Computed values

When monoclinic La<sub>6</sub>Ge<sub>2</sub>PSe<sub>3</sub> (space group C2/m) is calculated with r²SCAN+rVV10, the wavelength (dip in reflectance) is 600 nm and the reflectance (dip in reflectance) is 27 %.
When monoclinic AgPtBr<sub>2</sub>F<sub>4</sub> (space group C2/m) is calculated with r²SCAN, the wavelength (dip in reflectance) is 480 nm and the reflectance (dip in reflectance) is 15 %.
We ran r²SCAN+rVV10 on orthorhombic Ba<sub>2</sub>GaBiSb (space group Pmmn) and found that its wavelength (dip in reflectance) is 400 nm and its reflectance (dip in reflectance) is 33 %.
We ran r²SCAN on SrMgAg2Al2 (space group P-3m1) and found that its wavelength (dip in reflectance) is 570 nm and its reflectance (dip in reflectance) is 50 %.
When cubic Sc<sub>2</sub>PdAu (space group Fm-3m) is calculated with r²SCAN, the wavelength (dip in reflectance) is 490 nm and the reflectance (dip in reflectance) is 20 %.
When cubic Ti<sub>2</sub>IrPd (space group Fm-3m) is calculated with r²SCAN, the wavelength (dip in reflectance) is 500 nm and the reflectance (dip in reflectance) is 36 %.
We ran r²SCAN on tetragonal Sr<sub>3</sub>YAg<sub>4</sub> (space group P4/mmm) and found that its wavelength (dip in reflectance) is 620 nm and its reflectance (dip in reflectance) is 34 %.
We ran r²SCAN on cubic NiGa<sub>4</sub> (space group Im-3m) and found that its wavelength (dip in reflectance) is 650 nm and its reflectance (dip in reflectance) is 70 %.
When hexagonal La<sub>2</sub>PdCuGe<sub>2</sub> (space group P-6m2) is calculated with r²SCAN, the wavelength (dip in reflectance) is 530 nm and the reflectance (dip in reflectance) is 31 %.
We ran r²SCAN on orthorhombic Cu<sub>2</sub>ZnAl (space group Pmm2) and found that its wavelength (dip in reflectance) is 650 nm and its reflectance (dip in reflectance) is 41 %.
When tetragonal FeCo<sub>6</sub> (space group I4/mmm) is calculated with r²SCAN, the wavelength (dip in reflectance) is 610 nm and the reflectance (dip in reflectance) is 45 %.
When tetragonal Sr<sub>2</sub>Cu<sub>4</sub>GaSn<sub>3</sub> (space group P-4m2) is calculated with r²SCAN, the wavelength (dip in reflectance) is 470 nm and the reflectance (dip in reflectance) is 36 %.